Simulation summary

Crystal & System & Method & Remark & Calculated gap of the cell at Γ (before the molecule comes) [eV] & Calculated gap of the cell at Γ (with the molecule beside it, before it reacts) [eV] & Calculated gap of the cell at Γ (at the transition state) [eV] & Calculated gap of the cell at Γ (in the product) [eV] \\
\hline
amorphous Si2N2O & reaction Si-N + HCl → Si-Cl + H-N of one molecule with one Si-N bond, at one 1.76 Å bond picked as typical, with the attacked Si bonded to 1 O and 3 N, and the leaving N to 3 Si at angles of 134° and 139° to the bond & PBE0-D3(BJ) on r2SCAN+rVV10 geometries & a learned potential made the glass & 5.91 & 5.82 & 5.77 & 5.88 \\